K3MgCdBiO6 (C2) by HSEsol → bulk modulus 93 GPa
Na4Au2PAs (Amm2) by PET-OMat-S (machine-learned potential) → bulk modulus 28 GPa
GaAlP2 (P3m1) by GGA-PBEsol (remark: without LO-TO splitting) → highest zone-center phonon frequency 436 cm-1
Hf2TiPt9 (P-3m1), -1.5% biaxial strain in the (0001) plane by HSE → volume 15.4 Å³/atom